{"compound": "BaCoGa", "space_group": "No. 129", "method": "r2SCAN+rVV10", "hyperbolic bandwidth [eV]": 0.00, "mean imaginary part of the interband dielectric function from 800 to 2500 nm": 21}
{"compound": "Li7NbN4", "space_group": "P42/nmc", "method": "HSE", "calculated smallest direct gap [eV]": 3.97, "calculated energy gap including spin-orbit interaction [eV]": 3.97}